DFT results

At the RPBE//rev-vdW-DF2 level, H₂O* → OH* + H* on the Al-terminated RuAl(100) surface (remark: not checked against measurements) shows a reaction energy (each species adsorbed separately) of -0.93 eV.
According to rev-vdW-DF2, cleavage of oxygen from surface-bound HCHO, with CH₂ and O both staying adsorbed, on tetragonal MoSi₂(112) terminated by silicon (remark: not checked against measurements) has a reaction energy (each species adsorbed separately) of -0.84 eV.
According to rev-vdW-DF2, the fragmentation of surface-bound Co(CH₂CHCH₂)(CO) into surface-bound Co(CO) and CH₂CHCH₂ on CoSi(100) with Co/Si termination and a pre-existing Si adlayer of 12.8 atoms nm⁻² (slab cell with a surface area of 1.17 nm²) (remark: this method puts whole depositions too far uphill; the surface itself rearranges) has a reaction energy (each species adsorbed separately) of -0.74 eV.
At the r2SCAN+rVV10//rev-vdW-DF2 level, the reaction AlH(N(CH3)2)* → Al(N(CH3)2)* + H* on W(110) (remark: this method puts whole depositions too far uphill) shows a reaction energy (each species adsorbed separately) of -0.24 eV.